Simulation summary

- ZrNI in P3̄m1, no. 164: r2SCAN+rVV10 density 5.84 g/cm³, energy above competing phases 24 meV/atom, cohesive energy 5.72 eV/atom; vs measured: ZrNI (FeOCl type, Pmmn): density 5.31 g/cm³ (X-ray density, X-ray powder diffraction)
- ordered Cs₀.₂K₀.₈Cl in Pmmn, no. 59: r2SCAN+rVV10 density 2.39 g/cm³, energy above competing phases 20 meV/atom, cohesive energy 3.38 eV/atom
- YFe(BO₃)₂ in P3̄1c, no. 163: r2SCAN+U density 4.18 g/cm³, energy above competing phases 24 meV/atom
- Mn₂As in Pm, no. 6: r2SCAN meta-GGA density 6.68 g/cm³, energy above competing phases 40 meV/atom, cohesive energy 3.43 eV/atom, states at Fermi level 0.49 per eV per atom
- KCr₂F₆ in P1̄, no. 2: r2SCAN+U density 3.19 g/cm³, energy above competing phases 10 meV/atom
- Rh₃Pd₃SbAs₂ in P6̄2m, no. 189: r2SCAN meta-GGA density 10.54 g/cm³, energy above competing phases 41 meV/atom, cohesive energy 4.55 eV/atom, states at Fermi level 0.29 per eV per atom
- jadeite (NaAlSi2O6) in C2/c: DFT (PBEsol) density 3.31 g/cm³; vs measured: density 3.3 g/cm³ (monoclinic)
- K₂MgCoF₆ in P4/mmm, no. 123: r2SCAN+U density 3.51 g/cm³, energy above competing phases 2 meV/atom
- normal spinel MgAl₂O₄: r2SCAN+rVV10 density 3.60 g/cm³, energy above competing phases -33 meV/atom, cohesive energy 6.26 eV/atom; vs measured: density 3.583 g/cm³ (spinel), cohesive energy 6.101 eV per atom
- Na2CrF6 in P42/mnm: r2SCAN meta-GGA density 2.99 g/cm³, energy above competing phases -52 meV/atom, cohesive energy 4.16 eV/atom
- ZrPtGa in Pnma, no. 62: r2SCAN meta-GGA density 11.20 g/cm³, energy above competing phases 42 meV/atom, cohesive energy 5.78 eV/atom, states at Fermi level 0.52 per eV per atom
- ordered CoGa₀.₅Al₀.₅ in P4/mmm, no. 123: r2SCAN meta-GGA density 7.75 g/cm³, energy above competing phases -1 meV/atom, cohesive energy 4.34 eV/atom, states at Fermi level 0.29 per eV per atom
- NaAuTe in P6₃/mmc, no. 194: DFT (PBE) density 6.92 g/cm³, energy above competing phases 1 meV/atom, cohesive energy 2.72 eV/atom, states at Fermi level 0.041 per eV per atom
- Zr₅Nb₇N₃ in P4/mmm, no. 123: r2SCAN meta-GGA density 7.78 g/cm³, energy above competing phases 55 meV/atom, cohesive energy 6.61 eV/atom, states at Fermi level 0.99 per eV per atom
- Li₂AlF₅ in P1̄, no. 2: r2SCAN meta-GGA density 3.04 g/cm³, cohesive energy 4.89 eV/atom
- Ti₃TaNb₄ in Im3̄m, no. 229: DFT (PBE) density 8.17 g/cm³, energy above competing phases 57 meV/atom, cohesive energy 6.43 eV/atom, states at Fermi level 1.93 per eV per atom
- Sr₂Mn₂ZnAs₂O₂ in I4/mmm, no. 139: r2SCAN meta-GGA density 5.55 g/cm³, energy above competing phases 37 meV/atom, cohesive energy 4.13 eV/atom
- Rb₂PtSe₂ in Immm, no. 71: r2SCAN+rVV10 density 6.06 g/cm³, energy above competing phases -94 meV/atom, cohesive energy 3.69 eV/atom
- Th₃Ni₂RhAl₃ in P6̄2m, no. 189, spin-unpolarized: r2SCAN meta-GGA density 9.32 g/cm³, cohesive energy 5.52 eV/atom, states at Fermi level 0.77 per eV per atom
- Tl₈Co₃Cl₁₄ in C2/m, no. 12: r2SCAN+U+rVV10 density 5.73 g/cm³, energy above competing phases 36 meV/atom
- TmCd₂ in P6/mmm, no. 191: r2SCAN meta-GGA density 9.33 g/cm³, energy above competing phases -22 meV/atom, states at Fermi level 0.61 per eV per atom
- CrF2 in P21/c: r2SCAN+U+rVV10 density 3.88 g/cm³, energy above competing phases 25 meV/atom; vs measured: density 3.79 g/cm³ (298 K)
- Rb₂AgHgF₆ in I4/m, no. 87: r2SCAN meta-GGA density 5.54 g/cm³, energy above competing phases 5 meV/atom, cohesive energy 3.12 eV/atom
- LaTaO₄ in C2/c, no. 15: DFT (PBE) density 7.53 g/cm³, energy above competing phases -45 meV/atom, cohesive energy 7.38 eV/atom
- MgTaRh₂ in Fm3̄m, no. 225: DFT (PBE) density 10.97 g/cm³, energy above competing phases -70 meV/atom, cohesive energy 5.83 eV/atom, states at Fermi level 0.80 per eV per atom
- TaO(AsO₄) in P4/n, no. 85: r2SCAN meta-GGA density 6.43 g/cm³, energy above competing phases 6 meV/atom, cohesive energy 5.79 eV/atom
- V₆Ni₁₆Si₇ G-phase: r2SCAN meta-GGA density 7.20 g/cm³, energy above competing phases -19 meV/atom, cohesive energy 5.16 eV/atom, states at Fermi level 0.64 per eV per atom
- WC-type NbN: DFT (PBE) density 8.11 g/cm³, energy above competing phases -71 meV/atom, cohesive energy 7.27 eV/atom, states at Fermi level 0.11 per eV per atom; vs measured: NbN (NaCl type, Fm-3m): cohesive energy 7.405 eV per atom; NbN (cubic, Fm-3m): density 8.36 g/cm³ (theoretical density)
- GeNCl in Pmn21: rev-vdW-DF2 density 3.54 g/cm³
- La₂CuTiO₆ in P2₁/c, no. 14: r2SCAN meta-GGA density 6.54 g/cm³, energy above competing phases 26 meV/atom, cohesive energy 6.42 eV/atom
- Rh2FeSn in I4/mmm: r2SCAN meta-GGA density 10.57 g/cm³, energy above competing phases -22 meV/atom, cohesive energy 5.09 eV/atom, states at Fermi level 0.26 per eV per atom
- Rb₂NaMnCl₆ in I4/m, no. 87: r2SCAN+U density 2.88 g/cm³, energy above competing phases 12 meV/atom